Computed values

gas-phase reaction AlCpMe2 → AlMe2 + Cp
functional: PBE0-D3(BJ)
shortest Al-C bond length to the leaving ligand in the reactant: 2.261 Å
longest Al-C(leaving ligand) distance in the reactant geometry: 2.357 Å
total Wiberg-Mayer bond order to the dissociating ligand: 1.01
Σq_Bader over the atoms of the leaving ligand, reactant state: -0.81 e
vertical electronic dissociation energy (unrelaxed fragments): 359 kJ mol⁻¹